DFT results

formula  case  method  remark  Ba 3d BE shift referenced to the barium-on-hafnium defect with charge -2 [eV]  initial-state term of ΔEB(Ba 3d) (reference: Ba on the Hf site, defect charge -2) [eV]  final-state contribution to the Ba 3d core-level shift relative to Ba on the Hf site in charge state -2 [eV]
baddeleyite-type HfO2  hydrogen–barium complex (H_i–Ba_Hf), charge -3, on the O site with 3 Hf at 2.04 to 2.14 Å, atom: Ba with 7 O at 2.37 to 2.70 Å and 1 H at 2.57 Å, part of the defect  r²SCAN ΔSCF  such values missed their lab check, which had only other elements  -0.01  0.05  -0.06